Calculations on Ti3TaSe6Te2 (space group P2/m) with MS-B86bl (remark: doubtful: it includes the strain energy of another functional's geometry) yield an E_f of -0.91 eV per atom. With HSE06, we obtain for AuAg (space group Pmma) an E_f of -0.06 eV per atom. Experiment gives Ag0.5Au0.5 (alloy, Fm-3m) a formation enthalpy of -0.95 kcal/mol (solid solution). With PBEsol, we obtain for AgNi2In (space group P63/mmc) an E_f of 0.07 eV per atom. With r²SCAN, we obtain for AgZn2BO4 (space group I-42m) an E_f of -1.66 eV per atom. Calculations on Ti3O (space group R-3c) with LDA yield an E_f of -1.65 eV per atom. With PBEsol, we obtain for MgCd2InPd6Si2 (space group R3m) an E_f of -0.55 eV per atom. Calculations on MgSnSe2 (space group P3m1) with BEEF-vdW yield an E_f of -0.82 eV per atom. Calculations on HfPd2Mg (space group P63/mmc) with PBEsol yield an E_f of -0.63 eV per atom. Calculations on CaPdAuP2 (space group I-4m2) with r²SCAN yield an E_f of -0.69 eV per atom. With PBEsol, we obtain for CaSbO2Cl (space group P21/m) an E_f of -2.14 eV per atom. With HSE06, we obtain for MoRh2Al3 (space group P4/mmm) an E_f of -0.89 eV per atom. Calculations on MgCd2SSe2 (space group Cmc21) with PET-OMat-S+D3(BJ) (machine-learned potential) yield an E_f of -0.84 eV per atom. With PBEsol, we obtain for Na2LaBiS4 (space group P2/m) an E_f of -1.33 eV per atom. Calculations on SbSeBr (space group P63mc) with PET-OMat-S+D3(BJ) (machine-learned potential) yield an E_f of -0.55 eV per atom. Calculations on K2CaCd2Te4 (space group C2/m) with PBEsol yield an E_f of -0.92 eV per atom. With r2SCAN+rVV10, we obtain for Cd5S4Se (space group R3m) (remark: doubtful: it includes the strain energy of another functional's geometry) an E_f of -0.79 eV per atom. With r²SCAN, we obtain for RuW3CN3 (space group P-6m2) an E_f of -0.02 eV per atom. Calculations on ZrNbSb (space group I4/mmm) with r²SCAN yield an E_f of -0.63 eV per atom. Calculations on Bi2ScAlO6 (space group R3) with MACE-MPA-0 (machine-learned potential) yield an E_f of -2.37 eV per atom. Calculations on Ti2Ru (space group P-3m1) with PBEsol yield an E_f of -0.47 eV per atom. Calculations on KNaCa2Cl2Br4 (space group Amm2) with PBEsol yield an E_f of -2.11 eV per atom. With PET-OMat-S (machine-learned potential), we obtain for Al6PSb5 (space group Pmm2) an E_f of -0.20 eV per atom. With PBEsol, we obtain for K2PbGeBr6 (space group R3) an E_f of -1.27 eV per atom. Calculations on Pb5Ge2Si3 (space group Imm2) with r²SCAN yield an E_f of 0.30 eV per atom. With r²SCAN, we obtain for Au2HgSnSeTe3 (space group Cm) (remark: doubtful: this method may have relaxed the cell to another structure than the given one) an E_f of -0.13 eV per atom. With r²SCAN, we obtain for SrAu (space group R-3m) an E_f of -0.65 eV per atom. With PBEsol, we obtain for Ba2AuP (space group R-3m) an E_f of -0.81 eV per atom. With LDA, we obtain for BaPtO3 (space group Cmcm) an E_f of -1.84 eV per atom. With vdW-DF2, we obtain for ScPtZn (space group Cmcm) an E_f of -1.02 eV per atom. Calculations on Mg6TeS5 (space group Cm) with rVV10 yield an E_f of -1.34 eV per atom. Calculations on ScRhAu2 (space group I4/mmm) with HSE06 (remark: doubtful: it includes the strain energy of another functional's geometry) yield an E_f of -0.73 eV per atom. With HSE06, we obtain for WPt2Al (space group P4/mmm) (remark: doubtful: it includes the strain energy of another functional's geometry) an E_f of -0.61 eV per atom.